First-principles data

According to DFT-r2SCAN, Pd at the Σ13 (320)[001] STGB in fcc Cu (substituting for Cu 1.7 Å from the boundary plane, one solute atom per 0.69 nm²) (remark: this method missed its lab check) has an E_seg relative to a substitutional site in bulk Cu (negative if bound) of -0.13 eV.